r2SCAN+rVV10 with HSE06 band edges predicts that the cubic ZnSe(110)/rhombohedral NaTlO2(10-14) interface has a valence offset (film less substrate) of 1.78 eV and a conduction offset (film less substrate) of 2.29 eV.
r2SCAN+rVV10 predicts that the LiYF4(101)–Pd(111) interface has a spacing of 2.18 Å.
r2SCAN+rVV10 with HSE06 band edges gives the cubic HfPdSn(110)/tetragonal CdSnAs2(110) interface a valence offset (film less substrate) of 0.578 eV.
r2SCAN+rVV10 with HSE06 band edges gives Pm-3m ScPt(111) on R-3m Cs2O(0001) (remark: this method failed a lab check: a barrier's change between two metals on one substrate) an electron barrier of 1.66 eV and a hole barrier of 0.607 eV.
r2SCAN+rVV10 with HSE06 band edges gives Fm-3m KF(100) on R-3m B6O(01-12) a valence offset (film less substrate) of -4.96 eV and a conduction offset (film less substrate) of 0.634 eV.
r2SCAN+rVV10 with HSE06 band edges gives P-3m1 Pr2O3(0001) on F-43m BAs(111)B (remark: 4f levels left out) a valence offset (film less substrate) of -2.99 eV and a conduction offset (film less substrate) of 0.455 eV.
r2SCAN+rVV10 gives P63/mmc Zn(0001) on P-3m1 La2O3(0001), fit 2 (remark: this method failed a lab check: work of separation) a work of separation of 0.734 J/m².
r2SCAN+rVV10 gives tetragonal InGaAs2(112) [zincblende (110)] grown on orthorhombic Zn2SnO4(010) [spinel (110)] a work of separation of 1.68 J/m², a shortest distance across of 1.89 Å and an interface dipole of 0.254 eV.